Simulation summary

Crystal; System; Theory; Remark; Result
Si2H6 adsorbed on bare GaAs(110); coverage 0.74 per nm², intact; r²SCAN+rVV10; -; "slab deformation energy 0.03 eV; adsorbate deformation energy 0.07 eV; interaction energy of adsorbate and substrate frozen in their adsorbed geometries -0.72 eV; dispersion component of the adsorption energy from the nonlocal correlation functional -0.29 eV"
substitutional Al_Hf in the TiN(001)-electrode/a-HfO2/TiN(001)-electrode stack; 6-fold O-coordinated site in a-HfO2, 5.2 Å from the electrode's outermost plane at interface 1, 8.6×10¹³ cm⁻²; DFT-r2SCAN; one site in one model; "charge state adopted at the electrode's Fermi energy -1 e; Bader charge transfer from defect to electrode, in electrons gained by the electrode -0.44; Bader effective charge of the Al atom (negative = electrons gained) 2.59 e; minimum bond length at the Al atom (Al–O bond) 1.830 angstrom"
gas-phase proton-transfer reaction VOCl3 + HI → VOCl2I + HCl; -; transition-state theory with Eckart tunneling on CCSD(T)//ωB97X-D3(BJ); "the same calculation in ωB97M-V missed its lab check on rates; its basis overbinds saddles with such heavy atoms, so the barrier is probably too low"; "log10 rate constant (cm3 molecule-1 s-1, 100 °C, high-P limit) -22.6; log10 rate constant (cm3 molecule-1 s-1, 200 °C, high-P limit) -20.5; log10 rate constant (cm3 molecule-1 s-1, 300 °C, high-P limit) -19.2; log10 rate constant (cm3 molecule-1 s-1, 400 °C, high-P limit) -18.2"
α-alumina; interstitial ruthenium (Ru(i)), charge +1, spin 1/2, about Ci symmetry, nucleus: Al with 6 O at 1.84 to 2.05 Å, 2.84 Å from the atom with the most spin, mean of 2 alike; DFT-HSE06; the isotropic part lacks core polarization; "²⁷Al principal hyperfine constant A_ii (smallest in magnitude) -1.77 MHz; principal ²⁷Al hyperfine coupling of second-largest magnitude -3.78 MHz; largest-magnitude principal value of the ²⁷Al hyperfine tensor -3.94 MHz"